Relaxed structures from a DFT study of Cd on Ga's site at the perfect basal screw dislocation in GaN (P63mc)

They can include metastable forms and reference structures, such as a clean host or a free molecule. Learned potentials proposed many of the starting structures, and made any amorphous part.

The defect in the dipole's cell (CdGa287N288, charge +1, net moment 2 μB), relaxed in r2SCAN:
576
Lattice="16.6421 -15.5336 1.5917 16.5744 15.5336 -1.592 0 0 12.7345" pbc="T T T"
N 23.26 7.465 -0.678
Ga 10.364 8.081 -0.627
N 12.205 7.451 -0.475
Ga 21.423 8.102 -0.51
N 21.432 10.051 -0.494
Ga 12.208 10.669 -0.491
N 21.427 4.867 -0.389
Ga 12.219 5.5 -0.415
N 17.737 7.458 -0.404
Ga 15.897 8.092 -0.397
N 15.899 10.042 -0.404
Ga 17.738 10.681 -0.398
N 15.904 4.865 -0.308
Ga 17.739 5.508 -0.315
N 17.733 12.631 -0.327
Ga 15.895 13.265 -0.304
N 12.204 2.264 -0.179
Ga 21.338 2.916 -0.157
N 23.056 2.142 -0.145
N 17.722 2.273 -0.12
Ga 15.889 2.915 -0.136
N 15.924 -0.318 0.145
Ga 17.753 0.324 0.127
N 21.407 -0.362 0.239
Ga 12.238 0.319 0.185
N 3.86 2.274 0.203
Ga 29.75 2.917 0.177
N 17.765 -2.906 0.331
Ga 15.927 -2.268 0.305
N 25.967 2.258 0.284
N 12.244 -2.914 0.391
Ga 21.439 -2.298 0.436
N 10.427 -0.321 0.379
Ga 23.215 0.287 0.375
Ga 10.411 -2.266 0.533
N 23.29 -2.899 0.641
Ga 7.608 2.903 0.558
N 7.613 4.853 0.61
Ga 26.042 5.491 0.614
N 10.404 -5.492 0.652
Ga 23.304 -4.856 0.662
N 27.01 -5.498 0.937
Ga 6.699 -4.846 0.937
Ga 24.201 8.095 0.887
N 6.689 -2.891 0.963
N 24.214 4.843 0.991
Ga 9.443 5.489 0.965
N 9.43 7.442 0.95
Ga 27.014 -2.269 1.055
N 20.497 7.462 1.096
Ga 13.134 8.086 1.124
N 13.136 10.036 1.105
Ga 20.502 10.683 1.115
N 28.847 -2.914 1.195
Ga 4.853 -2.269 1.173
N 27.022 -0.317 1.202
N 9.393 2.249 1.245
Ga 24.163 2.895 1.162
N 13.147 4.86 1.201
Ga 20.494 5.515 1.203
N 14.974 7.454 1.194
Ga 18.657 8.096 1.181
N 18.662 10.046 1.186
Ga 14.975 10.675 1.189
Ga 6.643 0.351 1.315
N 18.658 4.871 1.286
Ga 14.981 5.503 1.27
N 14.972 12.625 1.271
Ga 18.658 13.268 1.273
N 4.837 -0.318 1.386
N 32.534 -0.318 1.443
Ga 28.841 0.317 1.394
Ga 13.134 2.913 1.404
Ga 1.148 0.328 1.472
N 14.966 2.271 1.471
N 20.416 2.262 1.457
Ga 18.612 2.921 1.469
N 15.001 -13.265 1.708
Ga 18.681 -12.612 1.744
Ga 14.997 0.322 1.72
N 28.8 2.264 1.745
N 13.172 -0.321 1.792
N 18.665 -0.325 1.752
Ga 20.485 0.324 1.777
Ga 4.795 2.926 1.835
N 18.698 -10.663 1.906
Ga 15.018 -10.029 1.91
N 15.006 -2.909 1.912
Ga 18.681 -2.274 1.92
Ga 26.976 2.916 1.904
N 13.181 -10.674 1.97
Ga 20.534 -10.023 1.996
N 15.008 -8.08 1.988
Ga 18.692 -7.442 2.007
N 18.692 -5.493 2.003
Ga 15.008 -4.858 1.994
N 20.518 -2.916 2.031
Ga 13.168 -2.27 1.958
Ga 9.442 0.32 1.963
N 6.59 2.243 2.022
N 20.532 -8.074 2.096
Ga 13.17 -7.443 2.055
N 13.17 -5.496 2.073
Ga 20.532 -4.866 2.081
N 24.278 -0.326 2.057
N 9.461 -8.091 2.224
N 9.462 -2.901 2.166
Ga 24.24 -2.272 2.247
N 26.995 4.853 2.16
Ga 6.663 5.487 2.191
Ga 24.234 -7.452 2.303
N 24.24 -5.496 2.274
Ga 9.471 -4.85 2.257
N 7.634 -5.486 2.509
Ga 26.078 -4.862 2.517
Ga 7.638 -2.253 2.545
N 23.266 7.446 2.499
N 26.068 -2.909 2.605
N 10.389 4.851 2.597
Ga 23.264 5.496 2.595
Ga 10.365 8.08 2.556
N 12.206 7.45 2.709
Ga 21.428 8.096 2.672
N 21.434 10.047 2.689
Ga 12.21 10.666 2.692
N 3.921 -2.9 2.764
Ga 29.778 -2.273 2.812
N 7.685 -0.31 2.756
Ga 26.045 0.317 2.806
Ga 10.378 2.908 2.835
N 21.427 4.871 2.791
Ga 12.22 5.499 2.769
N 17.736 7.459 2.781
Ga 15.896 8.092 2.787
N 15.899 10.042 2.779
Ga 17.738 10.681 2.786
N 23.178 2.234 2.851
N 15.902 4.865 2.878
Ga 17.736 5.511 2.872
N 17.734 12.631 2.857
Ga 15.897 13.265 2.878
N 2.077 -0.315 3.038
N 29.78 -0.322 2.968
Ga 3.901 0.34 3.026
N 12.204 2.264 3.006
Ga 21.381 2.919 2.983
Ga 31.608 0.321 3.051
N 17.704 2.272 3.081
Ga 15.879 2.916 3.055
N 17.757 -13.26 3.312
Ga 15.929 -12.617 3.316
N 15.917 -0.32 3.332
Ga 17.743 0.325 3.316
Ga 29.745 2.915 3.348
N 21.436 -0.328 3.414
Ga 12.238 0.319 3.369
N 3.862 2.275 3.386
N 15.938 -10.669 3.487
Ga 17.775 -10.026 3.503
N 17.761 -2.907 3.52
Ga 15.923 -2.269 3.49
Ga 23.244 0.338 3.508
N 25.992 2.253 3.494
N 21.464 -10.658 3.589
Ga 12.253 -10.029 3.586
N 17.77 -8.077 3.592
Ga 15.931 -7.442 3.58
N 15.93 -5.493 3.588
Ga 17.768 -4.857 3.586
N 12.244 -2.915 3.575
Ga 21.453 -2.279 3.616
N 10.427 -0.321 3.563
N 12.239 -8.081 3.651
Ga 21.464 -7.447 3.703
N 21.467 -5.494 3.687
Ga 12.243 -4.862 3.67
Ga 10.411 -2.265 3.717
Ga 7.608 2.904 3.742
Ga 10.399 -7.447 3.802
N 10.403 -5.497 3.833
Ga 23.304 -4.857 3.845
N 23.292 -2.901 3.826
N 7.613 4.853 3.794
Ga 26.052 5.498 3.798
N 23.302 -8.092 3.873
N 27.012 -5.501 4.12
Ga 6.698 -4.843 4.122
N 6.689 -2.89 4.147
Ga 9.443 5.489 4.149
N 9.431 7.442 4.134
Ga 24.202 8.092 4.066
Ga 27.02 -2.274 4.234
N 24.226 4.858 4.173
Ga 24.218 2.912 4.27
N 20.5 7.461 4.279
Ga 13.134 8.085 4.308
N 13.138 10.035 4.289
Ga 20.503 10.682 4.297
N 28.852 -2.918 4.378
Ga 4.852 -2.268 4.356
N 27.036 -0.325 4.378
N 9.392 2.249 4.429
N 13.146 4.86 4.386
Ga 20.498 5.514 4.383
N 14.974 7.454 4.379
Ga 18.66 8.097 4.365
N 18.663 10.046 4.369
Ga 14.976 10.674 4.372
Ga 6.643 0.351 4.499
N 18.664 4.871 4.468
Ga 14.981 5.504 4.456
N 14.976 12.624 4.455
Ga 18.657 13.268 4.457
N 4.836 -0.318 4.57
N 32.538 -0.319 4.624
Ga 28.852 0.315 4.575
N 20.46 2.271 4.614
Ga 13.132 2.913 4.591
Ga 18.637 2.921 4.642
Ga 1.151 0.328 4.655
N 14.963 2.271 4.662
N 15 -13.263 4.888
Ga 18.683 -12.612 4.925
N 18.679 -0.319 4.932
Ga 14.994 0.322 4.907
N 28.82 2.261 4.929
N 13.171 -0.322 4.978
Ga 20.501 0.333 4.955
Ga 4.794 2.926 5.019
N 18.698 -10.662 5.088
Ga 15.017 -10.029 5.092
N 15.005 -2.908 5.097
Ga 13.168 -2.27 5.142
Ga 18.686 -2.27 5.102
Ga 9.442 0.321 5.146
Ga 27.002 2.916 5.079
N 13.181 -10.673 5.151
Ga 20.535 -10.022 5.179
N 15.007 -8.08 5.171
Ga 13.169 -7.443 5.236
Ga 18.694 -7.44 5.191
N 18.695 -5.49 5.186
Ga 15.007 -4.857 5.178
N 20.525 -2.905 5.21
N 24.291 -0.315 5.224
N 6.59 2.243 5.206
N 20.533 -8.074 5.28
N 13.169 -5.496 5.256
Ga 20.535 -4.858 5.262
N 9.462 -2.902 5.349
N 27.003 4.855 5.343
N 9.464 -8.086 5.409
Ga 9.471 -4.852 5.438
Ga 24.245 -2.264 5.422
Ga 6.662 5.488 5.375
Ga 24.235 -7.454 5.486
N 24.241 -5.497 5.456
N 7.633 -5.489 5.69
Ga 26.078 -4.864 5.698
Ga 7.639 -2.253 5.728
N 23.269 7.451 5.679
Ga 10.365 8.08 5.739
N 26.07 -2.912 5.784
N 10.388 4.851 5.782
Ga 23.272 5.502 5.771
N 3.921 -2.9 5.948
N 7.685 -0.309 5.94
N 12.206 7.451 5.893
Ga 21.43 8.097 5.855
N 21.435 10.048 5.873
Ga 12.212 10.664 5.875
Ga 29.783 -2.276 5.993
Ga 26.059 0.317 5.97
N 23.204 2.242 5.971
Ga 10.377 2.909 6.02
N 21.434 4.878 5.973
Ga 12.219 5.5 5.954
N 17.737 7.458 5.964
Ga 15.897 8.091 5.97
N 15.899 10.041 5.964
Ga 17.738 10.681 5.97
N 17.734 12.631 6.041
N 29.791 -0.326 6.148
N 15.906 4.864 6.061
Ga 17.741 5.509 6.054
Ga 15.896 13.264 6.063
N 2.076 -0.316 6.223
Ga 3.9 0.34 6.21
Ga 31.617 0.32 6.232
N 12.202 2.264 6.191
Ga 15.892 2.916 6.237
Ga 21.407 2.929 6.15
N 17.727 2.274 6.259
N 17.761 -13.26 6.493
Ga 15.934 -12.617 6.493
N 15.926 -0.317 6.515
Ga 17.754 0.326 6.499
Ga 29.772 2.918 6.519
N 21.449 -0.32 6.594
Ga 12.237 0.319 6.554
N 3.861 2.275 6.57
N 15.94 -10.668 6.668
Ga 17.776 -10.024 6.685
N 17.766 -2.903 6.702
Ga 15.927 -2.268 6.673
N 10.426 -0.321 6.747
Ga 23.254 0.348 6.669
N 26.018 2.253 6.666
N 21.463 -10.657 6.772
Ga 12.26 -10.027 6.768
N 12.241 -8.079 6.835
N 17.771 -8.075 6.775
Ga 15.932 -7.44 6.762
N 15.932 -5.491 6.771
Ga 17.771 -4.854 6.769
N 12.244 -2.914 6.76
Ga 21.459 -2.275 6.797
Ga 21.464 -7.445 6.886
N 21.468 -5.491 6.869
Ga 12.244 -4.861 6.854
Ga 10.411 -2.265 6.9
Ga 7.607 2.904 6.926
Ga 10.402 -7.443 6.985
N 10.404 -5.493 7.016
Ga 23.306 -4.856 7.025
N 23.297 -2.898 7.003
N 7.613 4.853 6.977
Ga 26.06 5.503 6.978
N 23.301 -8.091 7.057
Ga 24.204 8.101 7.244
N 27.012 -5.499 7.304
Ga 6.699 -4.842 7.303
N 6.689 -2.889 7.33
N 24.232 4.866 7.346
Ga 9.442 5.49 7.333
N 9.43 7.444 7.318
Ga 27.025 -2.285 7.408
Ga 24.254 2.925 7.398
Ga 4.852 -2.268 7.539
N 27.052 -0.338 7.542
N 20.499 7.463 7.462
Ga 13.134 8.085 7.492
Ga 18.659 8.097 7.548
N 13.136 10.036 7.475
Ga 20.502 10.684 7.48
N 28.857 -2.921 7.56
N 9.391 2.249 7.613
N 13.148 4.861 7.569
Ga 14.983 5.503 7.638
Ga 20.502 5.516 7.565
N 14.975 7.454 7.562
N 18.663 10.046 7.553
Ga 14.976 10.674 7.556
N 14.973 12.624 7.64
Ga 18.657 13.268 7.641
Ga 6.643 0.351 7.683
N 18.669 4.871 7.652
N 4.836 -0.318 7.754
N 32.535 -0.319 7.812
Ga 1.149 0.328 7.84
Ga 28.866 0.31 7.75
N 14.968 2.272 7.841
N 20.489 2.275 7.792
Ga 13.135 2.913 7.772
Ga 18.651 2.923 7.826
N 15.019 -13.265 8.069
Ga 18.681 -12.612 8.11
N 18.691 -0.315 8.114
Ga 14.998 0.323 8.088
Ga 20.515 0.335 8.14
N 28.863 2.257 8.096
N 13.173 -0.32 8.16
Ga 4.793 2.926 8.203
Ga 27.057 2.909 8.223
N 13.187 -10.671 8.333
N 18.698 -10.662 8.272
Ga 15.022 -10.027 8.275
N 15.006 -2.907 8.28
Ga 13.169 -2.269 8.325
Ga 18.69 -2.267 8.285
Ga 9.442 0.321 8.33
Ga 20.534 -10.022 8.362
N 15.01 -8.078 8.354
Ga 13.172 -7.442 8.419
Ga 18.694 -7.439 8.374
N 13.171 -5.495 8.44
N 18.697 -5.488 8.369
Ga 15.009 -4.856 8.361
Ga 20.536 -4.857 8.445
N 20.53 -2.9 8.391
N 24.299 -0.325 8.406
N 6.589 2.243 8.39
N 20.533 -8.074 8.462
N 9.462 -2.899 8.533
N 27.008 4.848 8.523
N 9.468 -8.082 8.592
N 24.241 -5.493 8.64
Ga 9.473 -4.847 8.621
Ga 24.244 -2.277 8.602
Ga 6.662 5.488 8.559
Ga 24.234 -7.452 8.669
N 7.636 -5.482 8.872
Ga 26.079 -4.864 8.882
Ga 7.638 -2.253 8.912
Ga 23.275 5.519 8.945
N 23.264 7.471 8.851
Ga 10.364 8.081 8.924
N 26.073 -2.906 8.967
N 23.217 2.202 9.049
N 10.388 4.852 8.965
Ga 21.427 8.103 9.037
N 3.92 -2.899 9.131
N 7.685 -0.309 9.124
Ga 26.076 0.272 9.12
Ga 12.219 5.5 9.137
N 12.205 7.452 9.076
N 17.738 7.458 9.147
N 15.899 10.042 9.147
N 21.433 10.052 9.056
Ga 12.209 10.666 9.06
Ga 29.779 -2.277 9.179
Ga 10.378 2.909 9.203
N 15.907 4.865 9.244
N 21.439 4.881 9.157
Ga 17.742 5.509 9.237
Ga 15.897 8.091 9.154
Ga 17.738 10.681 9.153
N 17.733 12.631 9.225
Ga 15.895 13.265 9.247
N 29.78 -0.325 9.34
Ga 21.419 2.942 9.343
N 2.075 -0.315 9.408
Ga 3.9 0.34 9.394
Ga 31.61 0.319 9.42
N 12.203 2.264 9.373
N 17.728 2.274 9.434
Ga 15.894 2.916 9.417
N 17.761 -13.26 9.68
Ga 15.933 -12.618 9.681
N 15.928 -0.317 9.697
Ga 12.238 0.319 9.737
Ga 17.757 0.326 9.68
Ga 29.762 2.914 9.715
N 21.461 -0.315 9.779
N 26.169 2.161 9.781
N 3.861 2.275 9.754
N 15.94 -10.67 9.854
Ga 17.776 -10.026 9.87
Ga 15.932 -7.441 9.947
N 12.245 -2.912 9.942
N 17.766 -2.903 9.883
Ga 15.927 -2.267 9.856
N 10.427 -0.32 9.931
Ga 23.282 0.312 9.881
N 21.463 -10.657 9.956
Ga 12.265 -10.027 9.95
N 12.244 -8.079 10.017
N 17.77 -8.076 9.958
N 15.932 -5.491 9.954
Ga 12.246 -4.858 10.037
Ga 17.771 -4.854 9.952
Ga 21.459 -2.277 9.984
Ga 21.464 -7.446 10.068
N 21.469 -5.493 10.051
Ga 10.411 -2.265 10.085
Ga 7.608 2.904 10.109
N 23.302 -8.091 10.24
Ga 10.407 -7.435 10.166
N 10.406 -5.487 10.199
Ga 23.306 -4.856 10.212
N 23.299 -2.896 10.189
N 7.613 4.853 10.161
Ga 26.06 5.518 10.154
Ga 24.202 8.084 10.432
N 27.01 -5.497 10.489
Ga 6.7 -4.845 10.489
N 6.689 -2.89 10.514
N 24.227 5.008 10.52
Ga 9.443 5.489 10.516
N 9.43 7.443 10.501
Ga 27.014 -2.281 10.603
N 20.501 7.462 10.645
N 28.848 -2.914 10.746
Ga 4.853 -2.268 10.723
N 14.974 7.454 10.745
Ga 13.134 8.087 10.675
Ga 18.66 8.096 10.731
N 13.135 10.038 10.657
N 18.663 10.046 10.737
Ga 14.975 10.675 10.74
Ga 20.501 10.685 10.664
N 27.024 -0.323 10.755
N 9.392 2.249 10.796
N 13.147 4.861 10.752
N 18.668 4.87 10.835
Ga 14.982 5.504 10.821
Ga 20.503 5.514 10.753
N 14.971 12.626 10.823
Ga 18.657 13.269 10.824
N 4.836 -0.318 10.938
Ga 28.846 0.309 10.943
Ga 6.643 0.351 10.866
Cd 24.267 2.844 10.894
N 32.533 -0.319 10.997
Ga 1.148 0.328 11.024
N 14.968 2.271 11.021
N 20.483 2.274 10.97
Ga 13.135 2.913 10.954
Ga 18.649 2.92 11.003
N 15.011 -13.266 11.259
Ga 18.681 -12.612 11.295
N 13.173 -0.32 11.343
N 18.687 -0.317 11.295
Ga 14.998 0.322 11.27
Ga 20.515 0.33 11.328
N 28.824 2.257 11.296
Ga 4.794 2.926 11.386
N 13.184 -10.675 11.52
N 18.697 -10.662 11.456
Ga 15.021 -10.029 11.46
Ga 20.534 -10.023 11.546
N 15.009 -8.08 11.538
Ga 15.009 -4.857 11.545
N 15.006 -2.908 11.462
Ga 13.169 -2.269 11.509
Ga 18.688 -2.269 11.468
Ga 9.442 0.321 11.514
Ga 27.022 2.925 11.466
N 20.533 -8.074 11.646
Ga 13.171 -7.442 11.604
Ga 18.693 -7.442 11.558
N 13.17 -5.495 11.624
N 18.694 -5.493 11.552
Ga 20.533 -4.865 11.626
N 20.524 -2.915 11.566
N 24.265 -0.307 11.616
N 6.59 2.243 11.573
N 9.462 -2.902 11.717
N 27 4.853 11.706
Ga 6.662 5.487 11.742
N 9.479 -8.065 11.772
N 24.24 -5.494 11.825
Ga 9.471 -4.853 11.807
Ga 24.237 -2.265 11.796
Ga 24.234 -7.452 11.853
N 7.634 -5.491 12.058
Ga 26.076 -4.861 12.069
Ga 7.638 -2.254 12.096
N 10.389 4.851 12.148
Ga 23.26 5.512 12.145
N 26.065 -2.903 12.156
N 3.92 -2.898 12.315
N 7.685 -0.31 12.307
Ga 29.776 -2.274 12.365
Ga 26.036 0.316 12.358
Ga 10.378 2.908 12.386
N 29.776 -0.322 12.524
N 2.076 -0.315 12.591
Ga 3.901 0.339 12.578
Ga 31.606 0.32 12.604
N 17.758 -13.26 12.864
Ga 15.931 -12.618 12.868
N 15.938 -10.67 13.039
N 21.463 -10.658 13.14
Ga 12.261 -10.026 13.136
Ga 17.775 -10.026 13.054
N 17.77 -8.078 13.142
Ga 15.931 -7.442 13.131
N 15.931 -5.493 13.138
Ga 17.77 -4.857 13.136
N 12.242 -8.08 13.203
N 21.465 -5.493 13.236
Ga 12.244 -4.86 13.222
Ga 21.463 -7.446 13.253
N 23.301 -8.091 13.424
Ga 10.403 -7.44 13.357
